1. 0.25 ML O(hcp)/Ru(0001)-(2×2), Ta atom (bonded to 5 N) of intact adsorbed Ta(NMe2)5, areal coverage of 0.99 per square nanometer: RPBE ΔSCF on r2SCAN+rVV10 geometries (remark: its lab check passed, but had no case like this; its calibration, in a metal, may not carry over; less sure for a transition metal in a compound) E$_B$(Ta 4f7/2) (E$_F$ = 0, calibrated to one experimental line) 24.25 eV
2. amorphous InGaZnO4, Zn atom (neighbours O at 1.91, 1.98 and 2.01 Å; H at 1.74 Å; nearest metal Ga at 2.91 Å; 1.74 Å from the defect) at an O vacancy holding two H (charge +2; as one H on metal and a hydroxyl; the missing O was bonded to 2 In, 1 Ga and 1 Zn; nearest metals In at 2.0 Å, Zn at 2.1 Å, Ga at 2.3 Å, In at 2.8 Å and Zn at 3.2 Å): r²SCAN (remark: such values missed their lab check; a learned potential made the glass; the sign means little, as η is near 1) ⁶⁷Zn C_Q -17.4 MHz, electric field gradient asymmetry parameter 0.92